Relaxed structures from a DFT study of interstitial H near the interface of ZrO2/SiO2 on Si(001)

They can include metastable forms and reference structures, such as a clean host or a free molecule. Learned potentials proposed many of the starting structures, and made any amorphous part.

A periodic cell (H5O130Si122Zr33, net moment 1 μB), relaxed in r2SCAN:
290
Lattice="10.8885 0 0 0 10.8885 0 1.0815 -0.3679 38.1182" pbc="T T T"
O 2.847 2.748 0.152
O 8.319 8.124 0.216
Si 4.025 3.876 0.286
Si 9.447 9.295 0.295
Si 1.591 1.747 0.443
Si 1.996 7.08 0.436
Si 7.191 6.994 0.522
Si 4.103 9.409 0.453
Si 7.49 1.818 0.588
Si 9.174 3.592 0.631
Si 2.826 0.074 1.645
Si 0.232 8.18 1.582
Si 8.469 0.043 1.74
Si 5.664 2.809 1.674
Si 3.031 5.476 1.747
Si 8.302 5.403 1.818
Si 5.632 8.216 1.777
Si 0.098 2.78 1.877
Si 4.271 1.401 3.004
Si 9.779 6.812 3.025
Si 1.53 9.554 3.034
Si 1.56 4.172 3.097
Si 7.032 9.591 3.081
Si 9.78 1.311 3.219
Si 6.923 4.123 3.185
Si 4.343 6.817 3.158
Si 5.628 0.047 4.414
Si 2.928 2.755 4.407
Si 2.912 8.204 4.416
Si 8.403 8.183 4.401
Si 0.254 -0.032 4.526
Si 8.347 2.723 4.466
Si 0.214 5.506 4.466
Si 5.646 5.483 4.567
Si 1.608 1.388 5.821
Si 6.984 1.378 5.813
Si 4.253 4.095 5.834
Si 9.735 4.105 5.803
Si 1.57 6.858 5.813
Si 7.06 6.851 5.838
Si 9.737 9.511 5.828
Si 4.287 9.557 5.794
Si 8.364 0.009 7.147
Si 2.953 0.03 7.192
Si 0.216 2.743 7.165
Si 5.64 2.743 7.172
Si 2.912 5.484 7.168
Si 8.397 5.462 7.196
Si 0.209 8.171 7.197
Si 5.664 8.205 7.171
Si 9.722 1.371 8.51
Si 1.567 4.125 8.528
Si 7.006 4.093 8.533
Si 4.3 6.819 8.526
Si 1.576 9.538 8.534
Si 7.032 9.557 8.541
Si 4.32 1.388 8.559
Si 9.75 6.816 8.573
Si 5.699 0.033 9.908
Si 11.063 -0.012 9.865
Si 8.355 2.715 9.888
Si 2.962 2.793 9.873
Si 5.655 5.455 9.898
Si 11.104 5.451 9.924
Si 2.957 8.188 9.893
Si 8.374 8.185 9.915
Si 1.572 1.385 11.111
Si 9.693 4.087 11.237
Si 4.362 9.539 11.239
Si 7.037 1.365 11.326
Si 4.327 4.112 11.311
Si 1.595 6.827 11.258
Si 6.998 6.821 11.263
Si 9.715 9.543 11.306
Si 2.974 0.088 12.443
Si 11.074 2.658 12.476
Si 2.976 5.52 12.646
Si 8.347 5.462 12.617
Si 11.12 8.18 12.62
Si 8.34 -0.033 12.738
Si 5.687 2.734 12.699
Si 5.691 8.185 12.675
Si 1.547 4.041 13.754
Si 1.68 9.609 13.795
Si 4.292 1.31 13.97
Si 9.802 1.323 13.972
Si 9.747 6.814 13.969
Si 7.024 4.122 14.077
Si 4.266 6.919 14.094
Si 7.017 9.485 14.2
Si 2.644 2.516 15.111
Si 10.956 5.185 15.113
Si 0.573 0.184 15.221
Si 8.746 2.968 15.229
Si 3.293 8.773 15.268
Si 5.108 10.402 15.285
Si 5.861 5.766 15.366
Si 8.259 7.843 15.499
O 1.58 1.396 15.654
O 9.861 4.086 15.716
O 7.072 6.769 15.806
H 0.865 5.815 16.188
O 3.092 3.32 16.449
O 8.201 2.185 16.555
O 11.225 10.252 16.625
H 5.38 -0.046 16.684
O 2.508 8.648 16.733
O 5.128 5.42 16.779
O 8.942 8.088 16.979
Si 1.308 9.359 17.595
O 6.508 3.564 17.922
Si 2.622 3.359 18
O 10.067 5.897 18.003
Si 7.884 2.718 18.052
O 1.095 3.952 18.105
Si 5.334 4.646 18.177
Si 9.813 7.486 18.223
O 11.247 8.235 18.267
O 9.252 3.465 18.544
O 2.72 1.874 18.604
O 3.851 4.196 18.683
Si 10.534 4.484 18.674
O 2.001 10.245 18.756
O 7.458 1.506 19.004
O 5.958 5.562 19.359
Si 2.129 0.747 19.592
O 9.014 7.697 19.645
O 0.635 1.276 19.964
O 6.709 10.051 19.975
O 10.771 4.752 20.242
Si 7.596 0.509 20.256
O 9.198 0.226 20.378
O 2.996 0.569 20.933
Si 6.413 5.174 20.869
Si 10.417 1.006 21.082
O 7.87 4.549 21.136
Si 9.243 7.979 21.233
Zr 6.012 8.786 21.319
O 5.341 4.118 21.511
O 10.451 8.923 21.523
O 6.386 6.64 21.579
O 7.196 1.138 21.677
O 3.322 5.701 21.804
O 10.036 2.388 21.908
Zr 9.784 4.452 21.872
O 4.159 8.198 21.975
O 7.905 8.574 22.05
O 9.383 6.595 22.125
O 2.883 3.121 22.23
O 1.566 7.608 22.238
Si 3.962 4.302 22.304
O 11.002 0.239 22.391
Si 3.043 7.134 22.47
O 5.429 10.242 22.604
Zr 3.206 1.048 22.888
Zr 0.703 9.191 23.148
O 11.339 4.792 23.217
O 2.578 9.915 23.348
Zr 7.632 6.624 23.379
O 5.048 1.952 23.524
Zr 6.666 0.815 23.57
O 1.56 1.781 23.819
O 6.507 5.005 23.945
Zr 10.429 1.511 24.015
O 3.952 4.487 23.978
O 8.889 4.862 24.003
O 8.433 2.009 24.066
O 3.367 7.157 24.139
O 5.919 7.6 24.118
Zr 4.455 9.179 24.169
Zr 1.895 3.762 24.267
O 11.467 7.815 24.748
Zr 10.458 5.985 24.828
O 10.615 10.579 24.826
O 8.739 7.444 24.875
O 6.242 10.122 24.957
O 3.738 0.347 25.066
Zr 7.542 3.596 25.137
Zr 5.084 5.938 25.085
O 10.962 3.099 25.346
O 6.594 1.673 25.604
Zr 4.502 2.286 25.617
O 1.402 5.474 25.587
O 2.669 3.06 26.098
O 5.635 4.05 26.12
Zr 2.138 7.344 26.093
O 3.718 8.786 26.101
O 6.696 6.323 26.482
O 3.775 6.028 26.625
O 9.787 6.008 26.726
O 8.579 9.758 26.654
Zr 6.751 -0.199 26.829
Zr 8.303 7.599 26.881
Zr 10.503 10.42 26.883
O 1.451 0.8 26.985
O 1.272 9.137 26.983
Zr 3.06 10.532 26.958
O 9.902 1.465 27.136
O 8.021 3.755 27.051
Zr 0.907 2.754 27.226
O 4.715 0.892 27.428
O 6.423 8.872 27.703
Zr 6.521 4.905 28.025
O 1.921 6.885 28.157
O 9.989 7.936 28.192
O 7.247 1.133 28.327
O 10.372 3.925 28.354
Zr 8.874 2.468 28.541
O 2.18 3.812 28.531
Zr 3.418 5.459 28.512
O 4.85 3.754 28.669
O 8.026 6.188 28.707
Zr 9.959 5.871 28.886
O 5.182 6.417 29.017
O 2.816 9.69 28.965
O 10.608 10.332 29.02
Zr 0.874 8.529 29.091
Zr 5.554 1.859 29.312
O 11.707 1.871 29.542
Zr 5.728 8.37 29.531
O 7.285 3.468 29.554
O 5.362 10.549 29.856
O 3.648 1.53 30.015
O 11.193 6.897 30.273
Zr 2.245 2.951 30.355
H 1.743 5.961 30.383
O 9.206 1.844 30.468
O 2.574 5.424 30.512
O 7.354 8.266 30.531
Zr 3.53 10.379 30.671
Zr 10.83 0.459 30.758
O 9.571 4.644 30.964
O 0.982 9.372 31.038
O 4.388 8.516 31.105
O 5.856 2.448 31.403
Zr 7.912 3.239 31.568
O 1.873 0.908 31.789
O 1.087 3.714 31.944
O 3.618 3.585 32.031
Si 7.686 8.433 32.1
Si 10.585 4.522 32.206
O 7.025 4.936 32.256
O 9.163 7.882 32.331
Zr 11.161 7.929 32.347
O 9.843 0.036 32.478
O 2.403 7.256 32.53
O 7.413 9.964 32.532
Si 4.815 2.678 32.63
Zr 2.548 5.229 32.764
O 11.222 5.862 32.839
O 7.823 1.726 32.851
O 6.506 7.596 32.932
O 3.179 9.911 32.919
Si 8.38 0.246 33.136
O 4.134 1.265 33.053
Si 2.674 0.539 33.174
O 4.711 5.984 33.195
Zr 4.076 8.04 33.193
O 9.768 3.622 33.315
Si 6.366 5.954 33.289
O 5.374 3.365 34.007
O 11.161 8.766 34.146
O 1.859 0.818 34.508
O 2.405 5.237 34.693
O 7.185 5.848 34.697
O 8.242 0.08 34.761
Si 9.967 3.468 34.966
O 3.407 7.656 35.058
O 11.491 2.92 35.316
O 9.231 7.495 35.438
O 8.772 2.532 35.482
O 3.451 2.565 35.518
Si 5.08 2.825 35.539
O 9.621 4.941 35.526
Si 10.717 8.182 35.58
O 6.172 1.603 35.669
Si 1.927 1.972 35.656
Si 8.464 6.085 35.684
Si 2.419 6.517 35.697
Si 7.783 1.268 35.759
O 11.797 7.037 35.951
O 5.414 3.821 36.792
O 10.769 9.267 36.815
O 1.86 1.263 37.112
O 2.834 5.925 37.148
O 7.827 6.035 37.177
O 8.096 0.809 37.267
H 10.746 3.654 37.426
H 5.83 9.606 37.355
O 4.1 7.905 38.1

A periodic cell (H5O130Si122Zr33, net moment 1 μB), relaxed in r2SCAN:
290
Lattice="10.8885 0 0 0 10.8885 0 1.0815 -0.3679 38.1182" pbc="T T T"
O 2.847 2.729 0.153
O 8.316 8.106 0.231
Si 4.029 3.853 0.289
Si 9.45 9.27 0.329
Si 1.589 1.728 0.434
Si 1.995 7.05 0.413
Si 4.096 9.386 0.446
Si 7.189 6.972 0.527
Si 7.498 1.796 0.592
Si 9.174 3.574 0.631
Si 2.821 0.052 1.64
Si 0.238 8.146 1.587
Si 5.665 2.784 1.673
Si 3.028 5.457 1.739
Si 8.468 0.025 1.755
Si 8.3 5.381 1.822
Si 5.625 8.197 1.775
Si 0.098 2.76 1.873
Si 4.266 1.38 3.001
Si 9.775 6.79 3.03
Si 1.528 9.534 3.033
Si 1.557 4.155 3.092
Si 7.023 9.572 3.083
Si 9.78 1.298 3.224
Si 6.919 4.102 3.185
Si 4.336 6.8 3.155
Si 5.621 0.03 4.416
Si 2.923 2.739 4.404
Si 2.909 8.188 4.417
Si 8.398 8.166 4.402
Si 8.344 2.708 4.47
Si 0.211 5.486 4.468
Si 0.252 10.838 4.525
Si 5.64 5.467 4.563
Si 1.603 1.374 5.82
Si 6.977 1.364 5.813
Si 4.246 4.081 5.832
Si 9.729 4.091 5.807
Si 1.563 6.844 5.812
Si 7.053 6.836 5.837
Si 4.28 9.542 5.796
Si 9.73 9.498 5.827
Si 8.358 -0.003 7.147
Si 2.947 0.018 7.193
Si 0.21 2.729 7.165
Si 5.633 2.731 7.171
Si 2.906 5.472 7.167
Si 8.39 5.451 7.196
Si 5.658 8.192 7.171
Si 11.09 8.159 7.196
Si 9.713 1.361 8.51
Si 1.558 4.116 8.527
Si 6.996 4.083 8.532
Si 4.291 6.809 8.526
Si 1.566 9.528 8.533
Si 7.025 9.547 8.539
Si 4.312 1.38 8.558
Si 9.741 6.808 8.572
Si 5.692 0.026 9.905
Si 11.054 -0.02 9.866
Si 8.345 2.708 9.888
Si 2.953 2.785 9.873
Si 5.647 5.447 9.898
Si 11.095 5.444 9.922
Si 2.948 8.181 9.892
Si 8.365 8.178 9.915
Si 1.56 1.38 11.111
Si 9.682 4.084 11.235
Si 4.352 9.536 11.235
Si 7.026 1.36 11.326
Si 4.316 4.105 11.31
Si 1.583 6.822 11.256
Si 6.988 6.816 11.262
Si 9.704 9.538 11.306
Si 2.966 0.086 12.441
Si 11.06 2.656 12.473
Si 2.965 5.516 12.643
Si 8.338 5.462 12.617
Si 11.11 8.177 12.618
Si 8.329 -0.037 12.738
Si 5.677 2.73 12.699
Si 5.679 8.183 12.671
Si 1.531 4.04 13.75
Si 1.668 9.61 13.789
Si 4.279 1.31 13.972
Si 9.786 1.326 13.972
Si 9.735 6.817 13.973
Si 7.012 4.122 14.074
Si 4.253 6.919 14.088
Si 7.001 9.483 14.199
Si 2.627 2.52 15.108
Si 10.944 5.186 15.113
Si 0.56 0.187 15.212
Si 8.731 2.972 15.233
Si 3.276 8.77 15.264
Si 5.092 10.399 15.286
Si 5.848 5.769 15.357
Si 8.244 7.848 15.503
O 1.569 1.396 15.655
O 9.85 4.088 15.718
O 7.062 6.766 15.805
H 0.852 5.814 16.19
O 3.068 3.34 16.44
O 8.182 2.2 16.564
O 11.202 10.248 16.61
H 5.366 -0.053 16.686
O 2.483 8.638 16.725
O 5.107 5.427 16.767
O 8.916 8.102 16.987
Si 1.287 9.36 17.582
O 6.504 3.599 17.936
Si 2.607 3.384 17.993
O 10.041 5.918 18.012
Si 7.873 2.742 18.059
O 1.084 3.983 18.112
Si 5.32 4.673 18.173
Si 9.786 7.506 18.234
O 11.222 8.252 18.275
O 9.249 3.478 18.547
O 2.701 1.895 18.589
O 3.839 4.212 18.678
Si 10.52 4.508 18.68
O 1.986 10.258 18.728
O 7.444 1.536 19.017
O 5.931 5.609 19.347
Si 2.102 0.761 19.559
O 8.992 7.727 19.659
O 0.606 1.286 19.931
O 6.68 10.093 19.995
O 10.752 4.78 20.248
Si 7.562 0.553 20.281
O 9.162 0.263 20.422
O 2.98 0.578 20.897
Si 6.395 5.213 20.852
Si 10.41 1.036 21.076
O 7.85 4.57 21.096
Si 9.201 8.008 21.252
Zr 5.984 8.822 21.334
O 5.326 4.154 21.492
O 6.375 6.669 21.581
O 10.402 8.958 21.558
O 7.135 1.194 21.69
O 3.287 5.742 21.751
O 10.041 2.422 21.905
Zr 9.74 4.486 21.864
O 4.14 8.224 21.968
O 9.339 6.618 22.135
O 7.869 8.609 22.07
O 2.886 3.143 22.208
O 1.546 7.648 22.224
Si 3.939 4.351 22.266
O 11.041 0.282 22.369
Si 3.021 7.163 22.459
O 5.375 10.292 22.612
Zr 3.208 1.029 22.833
O 11.317 4.847 23.197
Zr 0.687 9.218 23.154
O 2.568 9.949 23.335
Zr 7.589 6.645 23.409
Zr 6.621 0.847 23.59
O 4.971 1.979 23.618
O 1.617 1.808 23.805
O 3.897 4.569 23.925
O 6.479 5.014 23.947
Zr 10.439 1.551 23.992
O 8.869 4.877 24.008
O 8.429 2.013 24.06
O 3.336 7.185 24.13
O 5.887 7.61 24.137
Zr 1.876 3.829 24.205
Zr 4.434 9.202 24.202
O 11.458 7.839 24.75
Zr 10.436 6.021 24.821
O 10.621 10.613 24.794
O 8.722 7.453 24.894
O 6.279 10.127 24.948
O 3.767 0.307 25.078
Zr 7.511 3.601 25.137
Zr 5.04 5.935 25.105
O 10.979 3.125 25.291
O 6.609 1.668 25.628
O 1.379 5.486 25.57
Zr 4.509 2.178 25.787
O 2.684 3.076 25.985
O 5.607 4.039 26.118
Zr 2.141 7.338 26.11
O 3.725 8.765 26.125
O 6.692 6.313 26.476
O 3.75 6.023 26.645
O 9.793 6.038 26.74
O 8.627 9.724 26.679
Zr 6.788 -0.227 26.84
Zr 8.291 7.583 26.907
Zr 10.525 10.473 26.852
O 1.463 0.825 26.979
O 8.017 3.755 27.044
O 1.248 9.14 26.995
Zr 3.076 10.535 26.985
O 9.915 1.505 27.08
Zr 0.934 2.774 27.177
O 4.809 0.808 27.479
O 6.464 8.843 27.713
Zr 6.483 4.876 28.015
O 1.915 6.911 28.177
O 7.31 1.107 28.321
O 10.391 3.925 28.313
O 9.967 7.876 28.346
O 2.232 3.772 28.444
Zr 8.892 2.457 28.532
Zr 3.382 5.472 28.613
O 4.858 3.724 28.689
O 8.004 6.15 28.705
Zr 9.918 5.816 28.88
O 5.197 6.406 29.02
O 2.789 9.71 29.007
O 10.625 10.361 28.983
Zr 0.871 8.56 29.072
Zr 5.601 1.838 29.323
O 11.717 1.901 29.547
O 7.301 3.442 29.549
Zr 5.766 8.337 29.547
O 5.417 10.528 29.886
O 3.682 1.52 29.993
Zr 2.292 2.979 30.332
O 11.313 6.789 30.303
H 1.25 6.224 30.37
O 9.217 1.833 30.462
O 2.617 5.253 30.502
O 7.397 8.227 30.536
Zr 10.855 0.475 30.746
Zr 3.587 10.384 30.679
O 9.589 4.629 30.944
O 0.883 9.326 31.034
O 4.416 8.491 31.098
O 5.873 2.436 31.413
Zr 7.922 3.216 31.57
O 1.914 0.861 31.77
O 1.078 3.661 31.941
O 3.598 3.48 32.103
Si 7.731 8.405 32.103
Si 10.595 4.495 32.197
O 7.065 4.924 32.253
O 9.208 7.842 32.328
Zr 11.198 7.937 32.435
O 9.891 0.064 32.492
O 2.414 7.235 32.495
O 7.478 9.94 32.524
Si 4.836 2.614 32.652
Zr 2.554 5.189 32.683
O 11.231 5.841 32.821
O 7.833 1.704 32.852
O 6.546 7.579 32.937
O 3.165 9.858 32.91
O 4.189 1.172 33.047
Si 8.419 0.236 33.138
Si 2.696 0.498 33.166
O 4.742 5.959 33.167
Zr 4.09 8 33.178
O 9.761 3.613 33.308
Si 6.394 5.936 33.283
O 5.41 3.314 34.015
O 11.167 8.796 34.199
O 1.88 0.803 34.492
O 2.419 5.218 34.64
O 7.2 5.827 34.698
O 8.267 0.062 34.762
Si 9.975 3.45 34.959
O 3.416 7.626 35.038
O 11.499 2.899 35.304
O 3.47 2.538 35.515
O 8.779 2.516 35.48
Si 5.098 2.793 35.547
O 9.635 4.922 35.526
O 9.246 7.477 35.452
Si 1.94 1.956 35.643
Si 10.729 8.163 35.617
O 6.188 1.569 35.692
Si 8.476 6.064 35.688
Si 2.431 6.474 35.663
Si 7.801 1.245 35.762
O 11.812 7.008 35.933
O 5.426 3.795 36.797
O 10.789 9.239 36.852
O 1.864 1.249 37.1
O 2.844 5.893 37.123
O 7.837 6.013 37.18
O 8.126 0.782 37.267
H 10.745 3.632 37.424
H 5.827 9.585 37.351
O 4.094 7.883 38.088

A periodic cell (H5O130Si122Zr33, charge -1), relaxed in r2SCAN:
290
Lattice="10.8885 0 0 0 10.8885 0 1.0815 -0.3679 38.1182" pbc="T T T"
O 2.86 2.723 0.194
O 8.318 8.102 0.242
Si 4.043 3.846 0.309
Si 9.465 9.255 0.281
Si 1.598 1.722 0.443
Si 2.008 7.032 0.395
Si 4.107 9.374 0.442
Si 7.201 6.956 0.518
Si 7.517 1.778 0.573
Si 9.189 3.564 0.623
Si 2.832 0.041 1.64
Si 0.248 8.135 1.563
Si 8.492 0.01 1.735
Si 5.686 2.767 1.67
Si 3.037 5.454 1.746
Si 8.314 5.37 1.819
Si 5.638 8.184 1.77
Si 0.105 2.753 1.88
Si 4.28 1.369 2.999
Si 9.789 6.784 3.02
Si 1.534 9.52 3.024
Si 1.566 4.149 3.095
Si 7.04 9.565 3.07
Si 9.787 1.285 3.221
Si 6.933 4.09 3.183
Si 4.346 6.796 3.157
Si 5.636 0.019 4.411
Si 2.935 2.73 4.401
Si 2.916 8.182 4.416
Si 8.409 8.158 4.394
Si 8.354 2.697 4.471
Si 0.22 5.482 4.467
Si 0.262 10.828 4.52
Si 5.651 5.457 4.559
Si 1.612 1.366 5.816
Si 6.985 1.356 5.814
Si 4.255 4.075 5.831
Si 9.739 4.085 5.805
Si 1.571 6.839 5.814
Si 7.063 6.829 5.832
Si 4.29 9.537 5.793
Si 9.738 9.491 5.825
Si 8.366 -0.01 7.147
Si 2.957 0.014 7.192
Si 0.22 2.723 7.164
Si 5.641 2.725 7.171
Si 8.398 5.445 7.195
Si 2.914 5.466 7.167
Si 0.209 8.154 7.197
Si 5.667 8.185 7.169
Si 9.721 1.357 8.511
Si 1.565 4.111 8.529
Si 7.003 4.08 8.533
Si 4.298 6.806 8.526
Si 1.573 9.526 8.534
Si 7.031 9.542 8.541
Si 4.317 1.378 8.56
Si 9.747 6.804 8.574
Si 5.697 0.025 9.906
Si 11.062 -0.022 9.868
Si 8.353 2.705 9.89
Si 2.958 2.783 9.879
Si 5.653 5.444 9.9
Si 11.101 5.44 9.925
Si 2.955 8.178 9.893
Si 8.371 8.174 9.919
Si 1.563 1.38 11.119
Si 9.687 4.082 11.241
Si 4.354 9.539 11.237
Si 7.031 1.36 11.328
Si 4.321 4.106 11.316
Si 1.588 6.821 11.258
Si 6.992 6.813 11.267
Si 9.711 9.537 11.309
Si 2.968 0.086 12.449
Si 11.065 2.657 12.485
Si 2.97 5.52 12.649
Si 8.34 5.457 12.625
Si 11.115 8.174 12.623
Si 8.335 -0.035 12.74
Si 5.684 2.732 12.704
Si 5.682 8.188 12.671
Si 1.537 4.046 13.761
Si 1.669 9.61 13.799
Si 4.282 1.316 13.976
Si 9.783 1.328 13.982
Si 9.736 6.816 13.976
Si 7.013 4.122 14.089
Si 4.254 6.933 14.091
Si 7.005 9.485 14.197
Si 2.633 2.525 15.122
Si 10.944 5.189 15.122
Si 0.558 0.189 15.219
Si 8.728 2.967 15.257
Si 3.281 8.787 15.281
Si 5.102 10.408 15.287
Si 5.845 5.78 15.359
Si 8.248 7.853 15.507
O 1.57 1.397 15.644
O 9.85 4.089 15.717
O 7.065 6.771 15.807
H 0.852 5.824 16.194
O 3.063 3.325 16.463
O 8.19 2.196 16.59
O 11.208 10.266 16.622
H 5.382 -0.043 16.684
O 2.503 8.685 16.748
O 5.074 5.449 16.752
O 8.925 8.128 16.978
Si 1.296 9.393 17.61
O 6.495 3.632 17.875
Si 2.59 3.398 18.017
O 10.035 5.948 18.006
Si 7.858 2.775 18.076
O 1.071 4.011 18.101
Si 5.309 4.697 18.162
Si 9.79 7.536 18.24
O 11.236 8.265 18.268
O 9.234 3.519 18.541
O 2.661 1.922 18.64
O 3.832 4.231 18.675
Si 10.512 4.541 18.691
O 1.971 10.295 18.763
O 7.4 1.612 19.067
O 5.937 5.638 19.311
Si 2.071 0.789 19.626
O 8.999 7.789 19.65
O 0.568 1.294 19.988
O 6.625 10.172 20.035
O 10.754 4.814 20.248
Si 7.514 0.627 20.34
O 9.112 0.324 20.457
Si 6.38 5.282 20.838
O 2.95 0.612 20.957
Si 10.36 1.078 21.137
O 7.832 4.636 21.084
Si 9.209 8.073 21.249
Zr 5.963 8.902 21.392
O 5.29 4.236 21.461
O 6.358 6.756 21.525
O 10.408 9.024 21.552
O 7.088 1.262 21.745
O 3.255 5.826 21.703
O 9.997 2.475 21.936
Zr 9.728 4.525 21.876
O 4.106 8.304 21.948
O 9.341 6.674 22.111
O 7.872 8.673 22.062
O 2.875 3.202 22.213
Si 3.903 4.436 22.239
O 1.521 7.722 22.235
O 10.963 0.33 22.441
Si 2.996 7.234 22.447
O 5.293 10.405 22.651
Zr 3.214 1.11 22.897
O 11.309 4.845 23.192
Zr 0.662 9.281 23.196
Zr 7.586 6.712 23.379
O 2.547 10.021 23.416
Zr 6.54 0.931 23.659
O 4.921 2.071 23.675
O 1.593 1.857 23.808
O 3.857 4.697 23.878
O 6.465 5.107 23.873
O 8.858 4.905 23.954
Zr 10.419 1.597 24.091
O 8.391 2.056 24.103
O 3.318 7.27 24.122
O 5.868 7.69 24.079
Zr 1.891 3.871 24.237
Zr 4.413 9.264 24.215
Zr 10.43 6.048 24.806
O 11.441 7.888 24.764
O 10.598 10.642 24.836
O 8.715 7.465 24.872
O 6.259 10.153 24.948
Zr 7.51 3.679 25.094
Zr 5.017 5.997 25.071
O 3.756 0.421 25.212
O 11.005 3.172 25.35
O 1.402 5.555 25.517
O 6.558 1.689 25.699
O 5.603 4.095 25.947
O 2.739 3.08 25.969
Zr 2.154 7.382 26.11
O 3.736 8.794 26.113
Zr 4.602 2.282 26.15
O 6.68 6.266 26.425
O 3.701 5.981 26.613
O 9.742 5.925 26.657
O 8.584 9.679 26.677
Zr 8.315 7.508 26.916
Zr 10.464 10.428 26.898
Zr 6.739 10.559 26.872
O 1.459 0.85 26.975
O 7.982 3.701 27.014
O 1.247 9.181 26.957
Zr 2.992 10.487 27.012
O 9.912 1.478 27.062
Zr 0.954 2.782 27.252
O 4.787 0.629 27.544
O 6.429 8.731 27.719
Zr 6.467 4.84 27.962
H 1.028 5.61 28.149
O 10.061 7.858 28.131
O 5.094 3.154 28.159
O 7.351 0.961 28.34
O 2.418 7.43 28.307
O 10.362 3.817 28.372
Zr 8.862 2.418 28.51
O 2.422 3.611 28.468
Zr 3.097 5.574 28.624
O 8.024 6.101 28.618
Zr 10.049 5.793 28.898
O 5.142 6.178 28.999
O 2.661 9.944 29.043
O 10.561 10.35 29.023
Zr 0.852 8.551 29.132
Zr 5.692 1.667 29.399
Zr 5.704 8.149 29.524
O 0.885 1.86 29.572
O 7.269 3.39 29.559
O 5.426 10.395 29.892
O 3.786 1.486 30.107
O 11.134 6.944 30.284
Zr 2.366 2.905 30.394
O 9.22 1.833 30.457
O 2.831 5.061 30.538
O 7.315 8.111 30.554
Zr 3.589 10.337 30.698
Zr 10.874 0.474 30.764
O 9.571 4.623 30.938
O 4.342 8.385 31.039
O 0.926 9.375 31.074
O 5.859 2.482 31.45
Zr 7.922 3.221 31.558
O 1.972 0.866 31.823
O 1.061 3.648 31.904
Si 7.681 8.387 32.101
Si 10.584 4.473 32.173
O 3.531 3.371 32.28
O 7.09 4.939 32.263
Zr 11.155 7.865 32.309
O 9.152 7.848 32.369
O 9.877 0.073 32.502
O 2.396 7.19 32.479
O 7.449 9.944 32.459
Si 4.853 2.583 32.721
Zr 2.51 5.154 32.657
O 7.81 1.698 32.845
O 11.211 5.802 32.829
O 3.221 9.829 32.925
O 6.502 7.585 32.976
Si 8.392 0.224 33.109
O 4.279 1.116 33.145
Si 2.766 0.473 33.2
O 4.74 5.915 33.172
Zr 4.068 7.942 33.158
O 9.768 3.575 33.295
Si 6.385 5.925 33.293
O 5.458 3.305 34.064
O 11.188 8.697 34.139
O 1.938 0.764 34.529
O 2.414 5.176 34.638
O 8.215 0.026 34.737
O 7.192 5.812 34.714
Si 9.984 3.412 34.937
O 3.412 7.59 35.036
O 11.508 2.863 35.303
O 8.801 2.466 35.475
O 9.63 4.876 35.524
O 9.256 7.438 35.461
Si 1.961 1.94 35.648
O 3.488 2.536 35.562
Si 5.116 2.787 35.579
Si 2.432 6.433 35.647
Si 10.751 8.116 35.563
Si 8.483 6.031 35.678
Si 7.804 1.21 35.753
O 6.195 1.557 35.754
O 11.819 6.969 35.965
O 5.442 3.795 36.831
O 10.794 9.207 36.809
O 1.87 1.249 37.12
O 2.865 5.864 37.118
O 7.855 5.981 37.184
O 8.157 0.743 37.259
H 10.775 3.633 37.426
H 5.84 9.579 37.353
O 4.107 7.871 38.09
